CoPdZrO6 (space group P312)
functional: r²SCAN+U
formation energy from the elements: -1.7 eV/atom

barium copper indium sulfide Ba₂CuInS₄ (space group #115)
functional: r²SCAN
formation energy from the elements: -1.5 eV/atom

nickel tin oxide NiSn₂O₅ (space group #63)
functional: r²SCAN+U+rVV10
formation energy from the elements: -1.7 eV/atom

zirconium titanium nitride Zr₂TiN₄ (space group #11)
functional: r²SCAN
formation energy from the elements: -1.7 eV/atom

CaMg₈Tc(CN₂)₁₀ (space group #164)
functional: r²SCAN
formation energy from the elements: -0.6 eV/atom

indium tungsten oxide In₃WO₆ (space group #2)
functional: r²SCAN
formation energy from the elements: -1.8 eV/atom

Fe2Cr2O9 (space group C2/m)
functional: r²SCAN+U+rVV10
formation energy from the elements: -1.5 eV/atom

calcium molybdenum oxide Ca₂MoO₅ (space group #14), without spin polarization
functional: r²SCAN
formation energy from the elements: -2.8 eV/atom

aluminum silicide AlSi (space group #65)
functional: r²SCAN
formation energy from the elements: 0.1 eV/atom

lithium iron osmium oxide Li₂Fe₂Os₂O₉ (space group #165)
functional: r²SCAN
formation energy from the elements: -1.5 eV/atom

Ag5PO4 (space group I-42m)
functional: r²SCAN+rVV10
formation energy from the elements: -0.9 eV/atom

Fe2SBr2 (space group C2/m)
functional: r²SCAN+rVV10
formation energy from the elements: -0.6 eV/atom

zinc indium sulfide Zn₂In₂S₅ (space group #14), without spin polarization
functional: r²SCAN+rVV10
formation energy from the elements: -0.9 eV/atom

sodium strontium ruthenium oxide NaSr₄Ru₃O₁₂ (space group #14)
functional: r²SCAN
formation energy from the elements: -2.1 eV/atom

aluminum sulfide Al₂S₃ (space group #167)
functional: r²SCAN
formation energy from the elements: -1.2 eV/atom
measured: Al2S3 (P61): formation enthalpy -724 kJ/mol, or -1.501 eV/atom (single crystal, 298 K)

strontium manganese tungsten oxide SrMnWO₆ (space group #14)
functional: r²SCAN+U
formation energy from the elements: -2.4 eV/atom

La₂₀Mn₈AgC₁₂Sb₇ (space group #225)
functional: PBEsol
formation energy from the elements: -0.6 eV/atom

magnesium beryllium nitride MgBe₂N₂ (space group #164)
functional: r²SCAN
formation energy from the elements: -1.2 eV/atom

bismuth scandium oxide BiSc₃O₆ (space group #26)
functional: r²SCAN+rVV10
formation energy from the elements: -3.2 eV/atom

vanadium telluride VTe (space group #166)
functional: r²SCAN+rVV10
formation energy from the elements: -0.5 eV/atom

VCrMn₄Co₆B₆ (space group #38)
functional: r²SCAN
formation energy from the elements: -0.4 eV/atom

copper oxide Cu₃O₂ (space group #141)
functional: r²SCAN+U
formation energy from the elements: -0.6 eV/atom

Nb₅ZnGa₃ intermetallic (space group #193), without spin polarization
functional: r²SCAN+rVV10
formation energy from the elements: -0.4 eV/atom

magnesium silicide Mg₄Si (space group #123)
functional: r²SCAN
formation energy from the elements: 0.0 eV/atom